{"formula": "Cu₂VSe₄", "sg": "P4̄2m", "xc": "rev-vdW-DF2", "ΔEf [eV/atom]": -0.37}
{"formula": "Mg₃In", "sg": "P6₃/mmc", "case": "In-site Sn, substituted fraction x = 1/12", "xc": "r2SCAN meta-GGA", "a [Å]": 6.283, "c lattice constant [Å]": 5.198, "average distance from the impurity site to the 12 nearest atoms [Å]": 3.163, "change in cell volume per atom [%]": 0.106}
{"formula": "CaV₂B₆", "sg": "Immm", "xc": "HSE06 hybrid DFT", "DOS near EF (about ±0.4 eV) [states/eV per atom]": 0.239}
{"formula": "WPd₂Ag", "sg": "P4/mmm", "case": "Ag-site Au, 12.5% Au substitution", "xc": "AM05", "DOS near EF (about ±0.4 eV) [states/eV per atom]": 0.547}